- Ga3AlN4 (#6): a photovoltaic cell's simulation (drift-diffusion, with HSE06's gap and AMSET on r2SCAN's bands) monochromatic cell efficiency η at 405 nm 0.00 %
- Ca2CuZn2P3 (#194): a photovoltaic cell's simulation (drift-diffusion, with HSE06's gap and AMSET on r2SCAN's bands) monochromatic cell efficiency η at 405 nm 10.7 %, fill factor (FF) under a 405 nm laser 71 %, short-circuit responsivity under a 405 nm laser 326 mA/W, open-circuit voltage (V_OC) at a laser wavelength of 405 nm 0.46 V
- In4GeS4 (#205): a photovoltaic cell's simulation (drift-diffusion, with HSE06's gap and AMSET on r2SCAN's bands) monochromatic cell efficiency η at 405 nm 44.6 %, fill factor (FF) under a 405 nm laser 88 %, short-circuit responsivity under a 405 nm laser 323 mA/W, open-circuit voltage (V_OC) at a laser wavelength of 405 nm 1.57 V
- CuAl3P2Se2 (#115): a photovoltaic cell's simulation (drift-diffusion, with HSE06's gap and AMSET on r2SCAN's bands) monochromatic cell efficiency η at 405 nm 35.3 %, fill factor (FF) under a 405 nm laser 85 %, short-circuit responsivity under a 405 nm laser 311 mA/W, open-circuit voltage (V_OC) at a laser wavelength of 405 nm 1.34 V
- MgMo3S4 (#2): a photovoltaic cell's simulation (drift-diffusion, with HSE06's gap and AMSET on r2SCAN's bands) monochromatic cell efficiency η at 405 nm 39.1 %, fill factor (FF) under a 405 nm laser 86 %, short-circuit responsivity under a 405 nm laser 327 mA/W, open-circuit voltage (V_OC) at a laser wavelength of 405 nm 1.39 V
- Cs2MoS4 (#62): a photovoltaic cell's simulation (drift-diffusion, with HSE06's gap and AMSET on r2SCAN's bands) monochromatic cell efficiency η at 405 nm 58.7 %, fill factor (FF) under a 405 nm laser 88 %, short-circuit responsivity under a 405 nm laser 326 mA/W, open-circuit voltage (V_OC) at a laser wavelength of 405 nm 2.06 V
- LaGaSe2 (#6): a photovoltaic cell's simulation (drift-diffusion, with HSE06's gap and AMSET on r2SCAN's bands) monochromatic cell efficiency η at 405 nm 13.8 %, fill factor (FF) under a 405 nm laser 75 %, short-circuit responsivity under a 405 nm laser 327 mA/W, open-circuit voltage (V_OC) at a laser wavelength of 405 nm 0.56 V